Calculated properties

HSE gives the (10-10) facet of MgNSc2 (P63/mmc, no. 194) (11.1 Å thin film) a work function Φ of 3.01 eV.
SCAN+rVV10 gives the (100) facet of Cu2GeSeTe2 (Imm2, no. 44) (8.5 Å thin film) (remark: doubtful) a work function Φ of 5.06 eV.
HSE gives a neutral Hg vacancy defect in F6HgMn (R-3, no. 148) (32-atom supercell) a calculated largest eigenvalue gap in the neighborhood of the Fermi level of 3.214 eV, a calculated energy of the lowest unoccupied state relative to the highest occupied state of 0.022 eV, a net μ_spin per cell of 10 Bohr magnetons and a largest local magnetic moment (spin contribution) of 2.673 Bohr magnetons.
r²SCAN gives a S-on-Te substitution (site 4 of 4) in AsSn4Te7 (P-3m1, no. 164) (1 out of 21) a DOS near E_F (about ±0.4 eV) of 0.416 states/eV per atom.
r²SCAN predicts that a neutral C vacancy defect (site 3 of 3) in C5FTi6 (C2/m, no. 12) (36-atom supercell) has a DOS near E_F (about ±0.4 eV) of 0.321 states/eV per atom.
r²SCAN+SOC predicts that an Ag-on-Bi substitution in BiTi6Zn (P-6m2, no. 187) (1 out of 6) (remark: doubtful: it includes the strain energy of another functional's geometry) has a ΔE_sub of 0.80 eV.
r²SCAN gives N4OSr8 (F-43m, no. 216) an a-axis length of 10.95 Å, a calculated density of 3.915 g cm⁻³, an average nearest-neighbor distance of 2.552 Å and a shortest interatomic distance d_min of 2.537 Å.
HSE predicts that ordered K0.5Rb0.5UO3 (Fm-3m, no. 225) has a largest local magnetic moment (spin contribution) of 1.069 Bohr magnetons and an energy relative to the composition-weighted average of RbUO3 and KUO3 in their Pm-3m forms of 0.534 meV/atom.
MS0 predicts that a free-standing 2D crystal of lutetium oxybromide (LuOBr) (R-3m, no. 166) (1L nanosheet) has an effective mass of electrons of 0.89 m_0.
PBEsol+DMFT predicts that CrFeNbTa (P4mm, no. 99) has a long-time d-shell moment in the paramagnet (maximum over sites) of 0.431 Bohr magnetons, an instantaneous d-shell moment (maximum over sites) of 1.850 Bohr magnetons and a quasiparticle mass enhancement 1/Z of 1.459.
optB88-vdW predicts that the (010) surface of GeSi5 (P2/c) (10.9 Å film, hydrogen-capped) has a calculated lowest direct band-gap energy E_dir of 1.357 eV.
OFR2 predicts that a neutral P vacancy defect (next to 3 Ga and 1 In) in ordered In0.4Ga0.6P0.4Sb0.6 (Cm, no. 8) (vs. pure elements, 30 atoms/cell) (remark: doubtful: it includes the strain energy of another functional's geometry) has a defect formation enthalpy ΔH_f of 2.37 eV.
optPBE-vdW gives MnPdSi2Y (I-4m2, no. 119) a calculated VBM–CBM gap of 0.00 eV.
HSEsol gives the (110) surface of Pd3Cu2 (P4/mmm) (7.7 Å film) (remark: doubtful) a DOS near E_F (about ±0.2 eV) of 0.493 states/eV per atom.
r²SCAN predicts that the (100) facet of TaZn8 (I4/mmm, no. 139) (8.2 Å thin film) has a DOS near E_F (about ±0.2 eV) of 0.429 states/eV per atom.
GGA-PBEsol gives the (101) facet of Rh5W4Zn (P4/mmm, no. 123) (10.9 Å thin film) a surface energy of 3.19 J/m².
HSE gives ordered SnHf0.5Zr0.5S3 (Pmc21, no. 26) (remark: doubtful: it includes the strain energy of another functional's geometry) an energy relative to the composition-weighted average of SnZrS3 and SnHfS3 in their Pnma forms of 0.224 meV/atom.
HSE gives the (110) facet of ordered Ba0.5Sr0.25Ca0.25 (F-43m, no. 216) (13.3 Å thin film) (remark: doubtful) a DOS near E_F (about ±0.2 eV) of 1.218 states/eV per atom.
Experimentally, bulk RhBi2 (phase not stated) has a band gap of 0 eV (a metal, no gap). HSE predicts that the (001) surface of RhBi2 (P21/c) (6.2 Å film) has a calculated VBM–CBM gap of 0.00 eV.
rVV10 gives a free-standing 2D crystal of ordered Hf0.5Zr0.5STe (Cm, no. 8) (1L nanosheet) a work function Φ of 5.07 eV.
vdW-DF3-opt2 predicts that BaSbTl (P63mc, no. 186) has a direction-averaged hole mass m_h (harmonic mean) of 0.484 m_0.
r²SCAN predicts that Pb substituting for Ag (site 2 of 2) in MgAg2SnSe4 (I-4) (1 in 8) has an a-axis length of 6.225 Å, a c lattice constant of 11.68 Å, a mean distance between the dopant and its 4 nearest neighbours of 2.938 Å and a change in average atomic volume of 3.173 %.
LDA predicts that a Hg-on-Al substitution in Al3Cu2Y (P6/mmm, no. 191) (1 out of 18) (remark: doubtful: it includes the strain energy of another functional's geometry) has a ΔE_sub of 0.29 eV.
BEEF-vdW predicts that a Pb-on-Ag substitution (next to 8 Ag and 4 Ga) in Ag6GaSn (P4/mmm, no. 123) (1 out of 24) (remark: doubtful) has a DOS near E_F (about ±0.4 eV) of 0.307 states/eV per atom.
HSE gives the (110) facet of Al5RhRu4 (P4/mmm, no. 123) (8.4 Å thin film) a DOS near E_F (about ±0.2 eV) of 0.493 states/eV per atom.
PET-OMat-S (machine-learned potential) gives AlPSZn (Cm, no. 8) a G_H of 41.22 GPa, an E_Hill of 104.3 GPa, a ν_H of 0.265, a longitudinal sound speed in the polycrystalline material of 6.404 km s⁻¹, a polycrystalline transverse sound velocity of 3.622 km s⁻¹ and a Debye temperature (elastic) of 437.9 K.
HISS gives a neutral Zr vacancy (next to 4 S and 2 Se) in a sheet of Zr3S2Se4 (27-atom cell) (remark: doubtful) an ionization energy of 7.11 eV.
HSE predicts that neutral O in an interstitial position in MnNi6Zn (P-6m2, no. 187) (24-atom supercell) has a DOS near E_F (about ±0.4 eV) of 0.285 states/eV per atom, a degree of spin polarisation around E_F of -28.79 %, a net μ_spin per cell of 24.18 Bohr magnetons and a largest local magnetic moment (spin contribution) of 3.886 Bohr magnetons.
HSE predicts that AlCrGaInO6 (R3, no. 146) has a total magnetic moment per atom of 0.30 μ_B/atom.
MACE-MPA-0 (machine-learned potential) gives Ag2Ba2CaS4 (C2/m, no. 12) a lowest optical phonon frequency at Γ (imaginary shown as negative) of 34.83 cm^-1.
r²SCAN gives the (101) facet of Mn4MoV5 (P4/mmm, no. 123) (11.3 Å thin film) a DOS near E_F (about ±0.2 eV) of 0.704 states/eV per atom.
r²SCAN+rVV10 gives the (100) surface of SrZnOTe (Cmc21) (6.4 Å film) an electron affinity (EA) of 2.47 eV.